According to r2SCAN, BaCaAg2As2 (P-3m1) (+2% biaxial strain in the (11-20) plane, other dimensions held) (remark: without LO-TO splitting) has a highest phonon wavenumber at q = 0 (without LO–TO splitting) of 188 cm^-1.

According to PBEsol, Mg6SSe2Te3 (Pm) (-1.2% biaxial strain in the (100) plane) has a strain energy per atom of 1.529 meV/atom and an average in-plane normal stress (+ tensile, − compressive) of -0.708 GPa.